| Crystal | Case | Functional | Remark | +6/0 trap level above the valence band edge of amorphous InGaZnO4 [eV] | +5/0 trap level above the valence band edge of amorphous InGaZnO4 [eV] |
|---|---|---|---|---|---|
| an O vacancy with 2 N in place of 2 O beside it near the interface of amorphous SiO2 on amorphous InGaZnO4 | 6.4 Å into the amorphous InGaZnO4 from interface 1 | r2SCAN | one site in one model; the glass itself may hold the carrier; the defect moves or rebonds away from this site; a nearby site is lower; a lower state of another sort isn't counted; includes a wider rearrangement of the stack; an unsure charge correction; the same calculation in HSE06 missed its lab check | 1.22 | 1.21 |